Computed values

Formula; Space group; System; lab value; Method; Remark; E_f [eV per atom]
GeTe2; I-42d; -; -; PET-OMAD-S (machine-learned potential); -; 0.05
Ta2W9Mo intermetallic; P-3m1; -; -; r2SCAN+D3(BJ)-ATM; -; -0.07
titanium gallium nitride Ti3GaN; P4/mbm; -; -; r2SCAN+SOC; doubtful: it includes the strain energy of another functional's geometry; -1.11
CaPt3Al2 intermetallic; P6/mmm; -; -; DFT-PBEsol; -; -1.02
W4Te5S3; Cm; -; -; DFT-r2SCAN; doubtful: it includes the strain energy of another functional's geometry; -0.37
TaAl intermetallic; P6_3/mmc; -; TaAl (phase not stated): formation enthalpy = -19.2 kcal/mol (298 K); DFT-r2SCAN; -; -0.23
Au4Ga3Sn3 intermetallic; P3m1; -; -; DFT-r2SCAN; -; -0.16
Sc5SiSe2S2; C2/m; -; -; MS1; doubtful: it includes the strain energy of another functional's geometry; -1.60
hafnium iron germanide HfFeGe; P4/nmm; -; -; DFT-HSE06; doubtful: it includes the strain energy of another functional's geometry; -0.17
hafnium titanium tungsten arsenide Hf3TiW4As8; Cm; -; -; DFT-PBEsol; -; -0.49
zirconium bismuth oxide Zr2BiO2; I4/mmm; -; -; DFT-PBEsol; -; -2.25
Sn4Cd3HgSe8; R3m; -; -; BEEF-vdW; -; -0.32
Ti5WGe2Si2; Cmmm; -; -; PET-OMat-S (machine-learned potential); -; -0.38
FeRuCo8Cu6 intermetallic; Fmmm; -; -; DFT-r2SCAN; doubtful: it includes the strain energy of another functional's geometry; 0.12
Hf3ZrIn4N8; I4mm; -; -; BEEF-vdW; doubtful: it includes the strain energy of another functional's geometry; -0.58
MoMn2Al; Fm-3m; -; -; DFT-r2SCAN; doubtful; -0.15
Ba8Sr3CaN4Bi4; I4/mmm; -; -; DFT-PBEsol; -; -0.88
Hf4IrAu intermetallic; P4/mmm; -; -; DFT-PBEsol; -; -0.54
Sc2O2ClBr; Pmm2; ultrathin sheet, number of layers: 1; -; rVV10; -; -3.06
indium rhodium bromide InRhBr6; C2; ultrathin sheet, number of layers: 1; -; rev-vdW-DF2; -; -0.82
W4TeS7; Pm; -; -; rVV10; -; -0.66
In2AlGa2As4Sb; Cm; -; -; PET-OMat-S+D3(BJ) (machine-learned potential); -; -0.21
Y2SnTe4; C2/m; -; -; PET-MAD-S 1.6 (machine-learned potential); -; -1.26
ZrMo2SiC4; P3m1; -; -; DFT-PBEsol; -; 0.12
Nb2Mn3Si; P63/mmc; -; -; DFT (LDA); doubtful: it includes the strain energy of another functional's geometry; -0.38
SrMgAl4; P6/mmm; -; -; DFT-HSE06; doubtful: it includes the strain energy of another functional's geometry; -0.15
MnRh5Cu2 intermetallic; I4/mmm; -; -; DFT-PBEsol; -; -0.01
barium strontium copper germanide BaSrCu2Ge6; Amm2; -; -; DFT-r2SCAN; -; -0.35
silver bromide Ag3Br5; C2/m; -; -; PET-OMat-S (machine-learned potential); -; -0.42
Al3Rh3IrCo2Ti3; Imm2; -; -; DFT-HSE06; -; -0.95
SrRhBi intermetallic; P2_1/m; -; -; DFT-PBEsol; -; -0.49
TiZrHfS2Se4; P-1; -; -; DFT-r2SCAN; doubtful: it includes the strain energy of another functional's geometry; -1.55